Computed values

Compound; System; Functional; Remark; Infrared band strength per cell for out-of-plane polarisation [km/mol]
amorphous SiO2 with 4.1 OH/nm²; "band of the bend of CH bonded to two C and Ru (mixed with the C-C stretch of CH bonded to two C and Ru; the highest in wavenumber of 4 such; 2 modes per cell) at the reacting site before the step O-H* + O-Ru(C5H5)* → (O)2Ru* + CpH (earlier: RuCp2 binds at O-H and loses Cp as CpH), computational cell 1.5 nm² in area"; r2SCAN+rVV10; "not checked against measurements; one small patch, and a learned potential made the glass"; 1.1
H-saturated Si(100)-2×1 (two H per dimer, one on each Si); "band of the rock of CH3 bonded to O (mixed with the O-C stretch of CH3 bonded to O; 7 modes per cell) at the reacting site after the step Si-H* + Hf(OMe)4 → Si-Hf(OMe)3* + MeOH, computational cell 1.2 nm² in area"; DFT-PBEsol; "not checked against measurements; the product may have lower forms"; 2.8